Calculated properties

NH3(ads) → NH2(ads) + H(ads) on the Mo(321) surface
functional: RPBE//rev-vdW-DF2
remark: not checked against measurements
reaction energy with each species adsorbed separately: -1.24 eV

diamond cubic silicon (Fd-3m), Ge interstitial, net spin 0 μB at charge +2 and 1 μB at charge +1
functional: HSE06 hybrid DFT
remark: one charge is never the lowest (negative U); such barriers missed their lab check, and real ones can be far lower
classical activation energy for hole capture at charge +1, from the CC diagram: 0.26 eV

Ta(NH2)2 + O channel of gas-phase TaO(NH2)2 dissociation
functional: CCSD(T)//ωB97X-D3(BJ)
remark: not checked against measurements
bond strength (BDE, 0 K): 8.26 eV

reaction NH* + O* → OH* + N* on Al-terminated θ-CuAl2(001)
functional: harmonic transition-state theory on RPBE//rev-vdW-DF2
log10 of the forward rate coefficient in s⁻¹ per surface site at 200 °C, for unit coverages of the reactants: -6.3
log10 of the forward rate coefficient in s⁻¹ per surface site at 300 °C, for unit coverages of the reactants: -2.9
log10 of the forward rate coefficient in s⁻¹ per surface site at 400 °C, for unit coverages of the reactants: -0.5
log10(k_rev/s⁻¹) at 300 °C, per site at unit coverages: 7.7